First-principles data

We ran WC on monoclinic VGaO4 [C2/m] (remark: doubtful: it includes the strain energy of another functional's geometry) and found that its energy of formation is -2.20 eV/atom. We ran TM on trigonal Sn5Si2C [P3m1] (P = 4 GPa) and found that its density of states within about 0.2 eV of the Fermi level is 0.295 states/eV per atom. We ran DFT-LDA on rhombohedral Sn4Cu2Pd [R-3m] (remark: doubtful: it includes the strain energy of another functional's geometry) and found that its energy of formation is -0.17 eV/atom. We ran GGA-PBEsol on trigonal WMnBaO6 [P312] (remark: without LO-TO splitting) and found that its top optical phonon is 782 cm-1.